First-principles data

Ti₄MoWAl₆ (C2/m, monoclinic), uniaxial [010] strain of +1.6%, laterally clamped
functional: GGA-PBEsol
remark: without LO-TO splitting
ω_max(Γ): 360 1/cm

Cs₂MoOF₅ (I4mm, tetragonal)
functional: r²SCAN
remark: without LO-TO splitting
ω_max(Γ): 955 1/cm

HfSeH2 (R3m), -2.25% biaxial strain in the (0001) plane
functional: HSE
remark: without LO-TO splitting
ω_max(Γ): 1522 1/cm

Li₅NBr₂ (Immm, orthorhombic), +1.12% [010]/[100] shear strain
functional: HSE
remark: without LO-TO splitting
ω_max(Γ): 657 1/cm

MgZn₂S₃ (I4̄m2, tetragonal), at a pressure of 2 GPa
functional: GGA-PBEsol
remark: without LO-TO splitting
ω_max(Γ): 399 1/cm

Ag₂TlPBr₆ (R3̄, rhombohedral)
functional: MACE-MPA-0 (machine-learned potential)
remark: without LO-TO splitting
ω_max(Γ): 228 1/cm

spinel CdIn₂O₄ (Fd3̄m, cubic)
functional: HSE
remark: without LO-TO splitting
ω_max(Γ): 611 1/cm

NaPt₂Se₃ (R3̄m, rhombohedral)
functional: GGA-PBEsol
remark: without LO-TO splitting
ω_max(Γ): 230 1/cm

LaTi2Si2C (P4/mmm)
functional: GGA-PBEsol
remark: without LO-TO splitting
ω_max(Γ): 609 1/cm

Ti₃Pt₂CoAl₃ (P6̄2m, hexagonal)
functional: MACE-MPA-0 (machine-learned potential)
remark: without LO-TO splitting
ω_max(Γ): 319 1/cm

SrRh₃Ga₂ (P6/mmm, hexagonal)
functional: r²SCAN
remark: without LO-TO splitting
ω_max(Γ): 274 1/cm

IrAgCu₆ (P4/mmm, tetragonal)
functional: PET-MAD-S 1.6 (machine-learned potential)
remark: without LO-TO splitting
ω_max(Γ): 229 1/cm

ScAgZnAl (F4̄3m, cubic)
functional: PET-OMAD-S (machine-learned potential)
remark: without LO-TO splitting
ω_max(Γ): 243 1/cm

SrTlO₆I (P312, trigonal)
functional: SevenNet-0+D3(BJ) (machine-learned potential)
remark: without LO-TO splitting
ω_max(Γ): 640 1/cm

Rb2AsI5 (I4mm)
functional: MACE-MPA-0 (machine-learned potential)
remark: without LO-TO splitting
ω_max(Γ): 219 1/cm

B₅PAsSb₃ (R3m, rhombohedral), under biaxial strain of +1.5% in the (101̄0) plane
functional: CHGNet 0.3.0 (machine-learned potential)
remark: without LO-TO splitting
ω_max(Γ): 808 1/cm

SnIrF6 (R-3)
functional: r²SCAN
remark: without LO-TO splitting
ω_max(Γ): 493 1/cm

Cs₂SiCl₅Br (I4mm, tetragonal), in the Cs₂GeCl₅Br lattice
functional: r²SCAN
remark: without LO-TO splitting
ω_max(Γ): 399 1/cm

L12 TiPd₃ (Pm3̄m, cubic), under biaxial strain of -0.75% in the (111) plane
functional: GGA-PBEsol
remark: without LO-TO splitting
ω_max(Γ): 231 1/cm

RbMgCsF₄ (I4mm, tetragonal)
functional: GGA-PBEsol
remark: without LO-TO splitting
ω_max(Γ): 430 1/cm

Cd₂Hg₃S₃Se₂ (Imm2, orthorhombic), under biaxial strain of +2.4% in the (001) plane
functional: PET-OMat-S (machine-learned potential)
remark: without LO-TO splitting
ω_max(Γ): 236 1/cm

Li₂CdGeBr₆ (R3, rhombohedral)
functional: optB88-vdW
remark: without LO-TO splitting
ω_max(Γ): 258 1/cm

Y₅Zn (P4/mmm, tetragonal)
functional: GGA-PBEsol
remark: without LO-TO splitting
ω_max(Γ): 147 1/cm

Zr₂PdSb₃ (P4̄m2, tetragonal), under biaxial strain of +3% in the (001) plane
functional: r²SCAN
remark: without LO-TO splitting
ω_max(Γ): 179 1/cm